Simulation summary

PdNi$_{4}$Co$_{4}$ (space group No. 63); r²SCAN; bulk modulus 216 GPa
Co$_{2}$TeBr$_{2}$ (space group No. 119); r2SCAN+rVV10; bulk modulus 23 GPa
Ni$_{3}$Mo$_{4}$Si$_{5}$ (space group No. 38); r²SCAN; bulk modulus 253 GPa
Mn$_{2}$Ba$_{2}$O$_{5}$ (space group No. 5); r²SCAN; bulk modulus 107 GPa
ZnGeSb$_{2}$ (space group No. 160); r2SCAN+D4; bulk modulus 52 GPa
Au$_{3}$CuTe$_{4}$ (space group No. 12); r2SCAN+rVV10; bulk modulus 88 GPa
In$_{2}$FeMnO$_{6}$ (space group No. 187); r2SCAN+U; bulk modulus 188 GPa
perovskite VRbF$_{3}$; r2SCAN+U; bulk modulus 75 GPa